Calculated properties

Within ωB97X-D3(BJ), gaseous FeCl2(CO)3⁻ (doublet, anion of: tricarbonyldichloroiron) is found to have a Fe-Cl distance (center to ligand) of 2.336 Å, a shortest Fe-C distance (center to ligand) of 1.774 Å, a longest Fe-C distance (center to ligand) of 1.836 Å, a smallest C-Fe-C angle of 91 degrees, a largest C-Fe-C angle of 177 degrees and a smallest C-Fe-Cl angle of 89 degrees.
Within ωB97X-D3(BJ), gaseous FeCl(CO)4 (name: tetracarbonylchloroiron) is found to have a Fe-Cl distance of 2.244 Å, a shortest Fe-C distance (center to ligand) of 1.818 Å, a longest Fe-C distance (center to ligand) of 1.889 Å, a smallest C-Fe-C angle of 93 degrees, a largest C-Fe-C angle of 167 degrees and a smallest C-Fe-Cl angle of 85 degrees.